Simulation summary

crystal & symmetry & system & functional & remark & result \\
\hline
a-InGaZnO4 & - & In atom (neighbours O at 2.04, 2.07, 2.11, 2.15 and 2.20 Å; nearest metal Ga at 3.19 Å; 4.93 Å from the defect) at an O vacancy holding one H (charge 0; as H on metal; the missing O was bonded to 2 Ga and 1 Zn; nearest metals Zn at 1.8 Å, Ga at 1.9 Å, Ga at 1.9 Å, Zn at 3.2 Å and In at 3.3 Å) & LAK on r2SCAN geometries & a learned potential made the glass; it may ionize in a larger cell; this form is never the stable one in HSE06 & l = 0 component of the spin population in the atom's PAW augmentation sphere 0.003 electrons; l = 1 projected spin population in the atom's PAW augmentation sphere 0.002 electrons; l = 2 spin population in the atom's PAW augmentation sphere 0.001 electrons \\
Zn2SnO4 & P4122 & Al on Zn's site, on the 4a site with 6 O neighbours at a mean 2.13 Å & r²SCAN & - & Bader charge on Al for defect charge state q = +1 2.59 e \\
Ti at the Σ9 symmetric tilt GB in fcc Cu with boundary plane (221) and tilt axis [1-10] & - & substituting for Cu, 1.3 solute atoms per nm² & LAK + Landauer transport & the same calculation in r2SCAN missed its lab check on pure metals' clean boundaries; may not be converged & added area-specific resistance vs. the undoped boundary 0.149 fΩ m²; ASR (area-specific resistance) 0.403 fΩ m²; R̄ 31.5 %; specific Landauer conductance (per unit area) 0.7798 ×10¹⁵ S/m² \\
(Y,Si):ZrO2, tetragonal P42/nmc, 6.25% Y plus 3.12% Si cation-site substitution with compensating vacancies on 1.56% of O sites & - & stress-free, one quasi-random Zr29Y2SiO63 cell & r2SCAN+rVV10 & not checked against measurements & mean high-frequency relative permittivity 4.94 \\
Ti(NMe2)4 adsorbed on a free monolayer of h-BN & - & coverage 0.74 per nm², intact & ωB97M-V//r2SCAN+rVV10 & not checked against measurements & Ead (negative values indicate attraction to the surface) -0.74 eV \\
methylated amorphous SiO2 (a model of SiOCH), with 2.8 Si-CH3 and 1.4 OH per nm² & - & RuO4 adsorbed, 1.45 nm² cell & rev-vdW-DF2//r2SCAN+rVV10 & not checked against measurements; a lower, reacted state exists; one patch of a glass that a learned potential made; the slab may have a lower form & molecular adsorption energy (negative if bound) -0.48 eV \\
the gas-phase dissociation W(NH2)2 → W(NH2) + NH2 & - & - & ωB97M-V//ωB97X-D3(BJ) & not checked against measurements; a ground state's spin is unsure & bond dissociation energy D_0 3.84 eV \\
amorphous HfO2 on amorphous In2O3 & - & O atom (bonded to 2 In at 2.09 to 2.10 Å and 1 Hf at 2.16 Å; 4.0 Å from the defect's centre; 1.4 Å into the amorphous In2O3 from the interface) at an O vacancy with added 2 F (charge 0; 0.8 Å into the amorphous In2O3 from the interface) in a stack & HSE06 ΔSCF & atoms' shifts narrowly missed their lab check; one small model of the interface & O 1s core-level shift with respect to the mean binding energy in the interior of a-In2O3 without the defect -0.04 eV \\